Calculated properties

With a learned potential, harmonic, on a structure that the potential relaxed and DFT didn't, we obtain for B<sub>21</sub>CdN<sub>21</sub> (P-6, #174) (element: Cd) a lowest Γ-point optical phonon frequency from a machine-learned potential (negative if imaginary) of 3 1/cm, a ML-potential frequency of the top Gamma-point phonon excluding the LO shift of 1428 1/cm, a lowest phonon frequency at cell-doubling wavevectors from a machine-learning potential (negative if imaginary) of -1 1/cm and an upper limit of the phonon spectrum predicted by an ML potential of 1653 1/cm.
With DFT-r2SCAN, we obtain for CoGeMnRu (F-43m, #216) an enthalpy of formation of -0.3 eV/atom.
Calculations on As<sub>2</sub>HfIr<sub>2</sub>Ti (R3m, #160) with r2SCAN+rVV10 yield a calculated density of 11.78 g/cm³, a formation energy ΔE<sub>cp</sub> relative to the most competing phases of 11 meV atom⁻¹ and a cohesion energy of 6.44 eV/atom.
Calculations on Au<sub>2</sub>La<sub>3</sub>Sb<sub>3</sub> (P-6m2, #187) with r2SCAN+rVV10 yield a magnetic moment per atom of 0.0 Bohr magnetons per atom.
Calculations on Ba<sub>5</sub>Ge<sub>2</sub>Hf<sub>5</sub>S<sub>19</sub> (P2<sub>1</sub>, #4) with r2SCAN+rVV10 yield a lowest zone-center optical phonon frequency of 28 1/cm, a highest zone-centre vibrational frequency including the LO shift of 450 1/cm and a mean polar phonon frequency of 91 1/cm.
With r2SCAN+rVV10, we obtain for Nb3RhH (P42/mmc) a highest Γ-point phonon frequency without LO–TO splitting of 1741 1/cm, a minimum optical vibrational frequency of 85 1/cm and an in-phase vibration frequency of H and its periodic replicas of 1411 1/cm.
Calculations on Sc2H2S (P-3m1) with DFT-r2SCAN yield a V/N of 12 Å³ per atom.
Calculations on LiP<sub>5</sub>Si<sub>2</sub> (C2/m, #12) with r2SCAN+rVV10 yield an average sound velocity v<sub>m</sub> of 2.88 km/s, a longitudinal sound velocity along the fastest direction of 8.91 km/s, a slowest speed of sound in any crystal direction of 1.62 km/s, a characteristic acoustic impedance of the polycrystalline material of 11.2 MRayl and a minimum lattice thermal conductivity at room temperature (Cahill model) of 0.77 W/m-K.
With DFT-r2SCAN, we obtain for BF<sub>4</sub>Li (Pmn2<sub>1</sub>, #31) a calculated density of 2.66 g/cm³ and a cohesion energy of 5.05 eV/atom. As measured, BF4Li (P3121) has a density of 1.967 g/cm³.
Calculations on Al<sub>5</sub>CoSc (P4/mmm, #123) with DFT-r2SCAN yield a magnetic moment per atom of 0.0 Bohr magnetons per atom.
With DFT-HSE06, we obtain for SbOCl (Pnma) a calculated min. direct gap of 3.33 eV.
With r2SCAN+rVV10, we obtain for S<sub>3</sub>SbTl<sub>3</sub> (R3m, #160) a calculated density of 7.06 g/cm³, a formation energy ΔE<sub>cp</sub> relative to the most competing phases of 55 meV atom⁻¹ and a cohesion energy of 3.10 eV/atom.